First-principles data

According to vdW-DF-C09, a (001) surface slab of RuFeIr3 (roughly 10 angstroms thick, using the ordered phase's crystallographic axes) has a density of states within about 0.2 eV of the Fermi level of 1.151 states/eV per atom, a spin polarisation near the Fermi level of 3.74 % and a largest spin moment on one atom of 1.995 μB.
At the DFT (r2SCAN) level, the neutral Ba vacancy (8-fold site) in barium tetrafluorobromate (BaBr2F8) (I-4, tetragonal) (supercell of 44 atoms) shows a net spin moment of the cell of 2 μB and a largest spin moment on one atom of 0.081 μB.
According to DFT (PBEsol), the (110) surface of B2 ZrCo (Pm-3m) (6.7 Å film) (remark: not the ground state) has a magnetic moment of 0.0 μB per atom.
At the DFT (PBEsol) level, RuNiSi (Pnma, orthorhombic) shows a bulk modulus of 261 GPa.
According to DFT (r2SCAN), a substitutional In impurity at the Ge site (site 1 of 3) in Pt2Ni12Ge7 (P-6, hexagonal) (1/14 substitution) has a substitution energy of 1.2 eV.
According to HISS, HfPdNiAl(11-20) surface (P-6m2, hexagonal) (slab thickness = 4.1 Å) has a computed band gap of 0.0 eV.
According to EAM (force field), Ni3Fe2Co (P1, triclinic) has a volume of 11 Å³ per atom.
At the TASK level, Mg5Au3 (I4/mcm) shows a computed band gap of 0.0 eV.
According to MACE-MPA-0 (machine-learned potential), a substitutional Mn impurity at the vanadium site (site 1 of 4) in TiV8Mo3 (P3m1, trigonal) (1/24 substitution) has a substitution energy of -0.8 eV.
According to vdW-DF2, a neutral Sc-on-Y antisite in YSc4 (C2/m, monoclinic) (supercell of 30 atoms, under yttrium-rich conditions) (remark: doubtful: it includes the strain energy of another functional's geometry) has a formation energy of -0.1 eV.
According to WC, Pb3S2Se(0 1 0) surface (P21/m, monoclinic) (slab thickness = 8.4 Å) has an ionization energy of 4.5 eV.
According to HSE12, the (100) surface of MgPbSe2 (C2/m) (4.0 Å film) has an ionization energy of 5.4 eV.
According to DFT (LDA), Ga3AlNP3 (Pmm2, orthorhombic) has a computed widest gap near the Fermi level of 0.736 eV and a computed gap between filled and empty levels of 0.736 eV.
At the PET-OMat-S (machine-learned potential) level, MgPb2SSe2(0 1 0) surface (Imm2, orthorhombic) (slab thickness = 8.8 Å) shows a surface energy of 0.2 J/m².
According to hybrid DFT (HSE06), a (10-11)-oriented surface of rubidium hafnium chloride (Rb2HfCl6) (R-3, rhombohedral) (slab thickness = 11.6 Å) has a computed smallest direct gap of 5.558 eV.
At the HSEsol level, a (110) surface slab of CaLaS2 (~12 Å thick ({100} of the parent cubic lattice), outermost Ca replaced by Mg) shows a computed band gap of 0.0 eV.
At the DFT (LDA) level, Sr2Pt4Ga3Si (C222) shows a density of states within about 0.4 eV of the Fermi level of 0.453 states/eV per atom.
At the SevenNet-0 (machine-learned potential) level, BaPdO3 (P63mc, hexagonal) shows a shear modulus (Hill average) of 22.76 GPa, a Young's modulus (Hill average) of 59.42 GPa, an elastic constant C11 of 101.3 GPa, an elastic constant C12 of 41.13 GPa, an elastic constant C13 of 23.22 GPa and an elastic constant C33 of 84.88 GPa.
According to r2SCAN+SOC, CaPdPtGe2(1 0 0) surface (I-4m2, tetragonal) (slab thickness = 8.6 Å) has a work function of 4.0 eV.
At the DFT (PBEsol) level, the (110) surface of HfCu2 (I4/mmm) (9.2 Å film) shows a work function of 4.4 eV.
At the DFT (r2SCAN) level, TaSiP(1 0 0) surface (P4/nmm, tetragonal) (slab thickness = 6.8 Å) shows a work function of 4.7 eV.
According to hybrid DFT (HSE06), a neutral Ga-on-N antisite in Ti4CuGaN2 (P-6m2, hexagonal) (32-atom supercell, referenced to the pure elements) (remark: doubtful: it includes the strain energy of another functional's geometry) has a formation energy of 7.9 eV.
According to DFT (r2SCAN), a neutral Zn-on-Ge antisite in Y3PdZn3Ge2 (P31m) (54-atom cell, from the pure elements) has a formation energy of 1.4 eV.
At the DFT (PBEsol) level, a substitutional Yb impurity at the Eu site in EuMg2Sb2 (P-3m1, trigonal) (1/6 substitution) shows a lattice constant a of 4.663 Å, a lattice constant c of 7.472 Å, a mean distance from the doped site to its 6 nearest neighbours of 3.212 Å and a change in volume per atom of -0.697 %.